First-principles data

Calculations on a neutral Zr-site vacancy (V_Zr) in ZrN [P63/mmc] (supercell size: 36 atoms, chemical potential limit: Zr-rich) with DFT (PBEsol) yield a defect formation energy of 4.69 eV.